tetragonal YNbS₄ (space group I4₁/a)
functional: PBEsol
atomic volume: 22.0 Å3/atom

rhombohedral TaSeS (space group R3m), ordering with R3m symmetry, 40% of pairs unlike
functional: r2SCAN+D3(BJ)
density of electronic states g(E) within roughly 0.4 eV on either side of the Fermi level: 0.621 states/eV per atom
relative energy taking the R3m atomic ordering with 15% unlike-species pairs as zero: -9.596 meV per atom

monoclinic ordered NiSi₀.₂₅Ge₀.₇₅ (space group Pm), (010) biaxial strain, ε = +1.5%
functional: PBEsol
density of electronic states g(E) within roughly 0.2 eV on either side of the Fermi level: 0.285 states/eV per atom
average in-plane normal stress (+ tensile, − compressive): 2.365 GPa

Cd2Hg2ZnSe5 (space group I-4m2), -2% uniaxial strain along [001]
functional: HSE06
average transverse strain: 0.841 %